## Zn2GaIn3O8 (R-3m, #166)
DFT-PBE results
volume per atom: 12.7 Å^3/atom